DFT results

- BaHgAsF in P4/nmm, (100) surface, 8.9 Å film: DFT (r2SCAN) electron affinity (EA) 2.69 eV
- Al1 Cl6 Rh1, two-dimensional crystal: HSEsol electron affinity (EA) 4.47 eV
- Mg1 O3 V1 (110) surface in Cmcm, 18.6 Å slab: DFT (LDA) electron affinity (EA) 3.83 eV
- La2LuScO6 in P-6m2, (11-20) surface, 7.5 Å film: HISS electron affinity (EA) 1.20 eV